Calculated properties

We ran r2SCAN meta-GGA on GaAlN2 (Pna21, orthorhombic) and found that its cell volume per atom is 11 Å^3/atom.